Calculated properties

low-density a-InGaZnO4 model with ρ = 5.53 g·cm⁻³, O atom (bonded to 3 In and 1 Zn at 2.00 to 2.17 Å), defect-free, quenched sample 1 / r²SCAN with semicore states (remark: such values missed their lab check; a learned potential made the glass; the sign means little, as η is near 1) / quadrupole coupling C_Q of ¹⁷O: -1.71 MHz
amorphous In-Zn mixed oxide with a molar In-to-Zn ratio of 2:1, O atom (bonded to 2 In and 2 Zn; 2.99 Å from the defect) at interstitial H (charge -1; as a hydroxyl; nearest metals In at 2.6 Å, Zn at 2.7 Å, In at 2.7 Å, In at 2.7 Å and Zn at 2.8 Å) / LAK on r²SCAN geometries (remark: such values missed their lab check; a learned potential made the glass; it may ionize in a larger cell; metals trap two of the electrons, and in HSE06 such forms are almost never as stable as charge +1) / quadrupole coupling C_Q of ¹⁷O: -1.80 MHz
amorphous phase of In-Ga-Zn-O with 4:2:3 cation stoichiometry, O atom (bonded to 2 In and 1 Ga; 3.48 Å from the defect) at interstitial H (charge +1; as a hydroxyl; nearest metals Zn at 2.5 Å, In at 2.6 Å, In at 2.9 Å, In at 3.1 Å and Ga at 3.2 Å) / r2SCAN (remark: such values missed their lab check; a learned potential made the glass) / quadrupole coupling C_Q of ¹⁷O: -3.48 MHz / field-gradient asymmetry η: 0.75
amorphous Ga-Zn mixed oxide with a molar Ga-to-Zn ratio of 1:2, O atom (bonded to 2 Ga and 1 Zn; to 2 Ga and 2 Zn without the defect; 2.34 Å from the defect) at interstitial H (charge +1; as a hydroxyl; nearest metals Zn at 2.5 Å, Zn at 2.5 Å, Zn at 2.7 Å, Zn at 2.9 Å and Zn at 3.2 Å) / LAK on r²SCAN geometries (remark: such values missed their lab check; a learned potential made the glass; includes a lasting rearrangement of the glass; the sign means little, as η is near 1) / quadrupole coupling C_Q of ¹⁷O: -3.32 MHz
amorphous In-Ga-Zn oxide (In:Ga:Zn = 1:2:1), O atom (bonded to 1 In, 2 Ga and 1 Zn; 3.17 Å from the defect) at an O vacancy (charge 0; the missing O was bonded to 1 Ga and 3 Zn; nearest metals Zn at 1.5 Å, Zn at 1.6 Å, Zn at 1.6 Å, Ga at 2.7 Å and In at 3.5 Å) / HSE06 on r²SCAN geometries (remark: such values missed their lab check; a learned potential made the glass) / quadrupole coupling C_Q of ¹⁷O: -1.57 MHz
amorphous In-Ga mixed oxide with a molar In-to-Ga ratio of 1:1, O atom (bonded to 2 In and 1 Ga; 2.91 Å from the defect) at an O vacancy holding two H (charge 0; as two H on metals; the missing O was bonded to 1 In and 2 Ga; nearest metals Ga at 1.9 Å, Ga at 2.0 Å, In at 2.2 Å, In at 3.5 Å and Ga at 3.7 Å) / HSE06 on r²SCAN geometries (remark: such values missed their lab check; a learned potential made the glass) / quadrupole coupling C_Q of ¹⁷O: 4.01 MHz
amorphous phase of In-Ga-Zn-O with 3:1:1 cation stoichiometry, O atom (bonded to 4 In; 3.32 Å from the defect) at an O vacancy holding one H (charge -1; as H on metal; the missing O was bonded to 2 In and 2 Zn; nearest metals Ga at 1.6 Å, In at 1.6 Å, Zn at 2.1 Å, Ga at 3.2 Å and Zn at 3.4 Å) / r2SCAN (remark: such values missed their lab check; a learned potential made the glass; it may ionize in a larger cell; metals trap two of the electrons, and in HSE06 such forms are almost never as stable as charge +1) / quadrupole coupling C_Q of ¹⁷O: -2.07 MHz / field-gradient asymmetry η: 0.48
amorphous In-Ga oxide (In:Ga = 3:1), O atom (bonded to 3 In at 2.03 to 2.07 Å), defect-free, quenched sample 3 / HSE06 on r²SCAN geometries (remark: such values missed their lab check; a learned potential made the glass) / quadrupole coupling C_Q of ¹⁷O: 6.06 MHz
amorphous phase of In-Ga-Zn-O with 5:1:3 cation stoichiometry, O atom (bonded to 3 In; 3.06 Å from the defect) at interstitial H (charge +1; as a hydroxyl; nearest metals In at 2.5 Å, In at 2.5 Å, In at 3.0 Å, In at 3.0 Å and In at 3.0 Å) / r2SCAN (remark: such values missed their lab check; a learned potential made the glass) / quadrupole coupling C_Q of ¹⁷O: 6.32 MHz / field-gradient asymmetry η: 0.50
amorphous phase of In-Ga-Zn-O with 2:1:1 cation stoichiometry, O atom (bonded to 3 Ga at 1.86 to 1.97 Å), defect-free, quenched sample 2 / LAK on r²SCAN geometries (remark: such values missed their lab check; a learned potential made the glass) / quadrupole coupling C_Q of ¹⁷O: 4.62 MHz
amorphous Ga-Zn mixed oxide with a molar Ga-to-Zn ratio of 5:1, O atom (bonded to 3 Ga at 1.79 to 1.91 Å), defect-free, quenched sample 2 / HSE06 on r²SCAN geometries (remark: such values missed their lab check; a learned potential made the glass) / quadrupole coupling C_Q of ¹⁷O: 5.34 MHz
amorphous phase of In-Ga-Zn-O with 2:1:2 cation stoichiometry, O atom (bonded to 1 Ga and 2 Zn; 2.80 Å from the defect) at an O vacancy (charge +2; the missing O was bonded to 2 In, 1 Ga and 1 Zn; nearest metals Ga at 2.1 Å, Zn at 2.4 Å, In at 2.4 Å, In at 2.6 Å and Ga at 3.2 Å) / HSE06 on r²SCAN geometries (remark: such values missed their lab check; a learned potential made the glass) / quadrupole coupling C_Q of ¹⁷O: 5.34 MHz